First-principles data

Compound & Space group & System & Method & Result \\
\hline
rhombohedral Sc$_4$Cu$_2$GaAl & R$\bar{3}$m & v$_\text{Sc}^{×}$ defect (14-fold site), supercell of 32 atoms & PBEsol & electronic DOS in a window of about ±0.4 eV centered on the Fermi energy 0.771 states/eV per atom \\
YB & R-3m & Cl substituting for B, 1 in 14 & r2SCAN+SOC & electronic DOS in a window of about ±0.4 eV centered on the Fermi energy 0.597 states/eV per atom \\
Heusler MnCo$_2$Ge & - & Zn$_\text{Co}$ defect, 1-in-16 replacement & PBEsol & electronic DOS in a window of about ±0.4 eV centered on the Fermi energy 0.417 states/eV per atom; spin polarization around the Fermi energy 52.79 %; net spin magnetisation per cell 39 Bohr magnetons; maximum spin magnetic moment on a single atom 3.008 Bohr magnetons \\
Ca2Pt2SiGe & P21 & - & rev-vdW-DF2 & electronic DOS in a window of about ±0.4 eV centered on the Fermi energy 0.305 states/eV per atom \\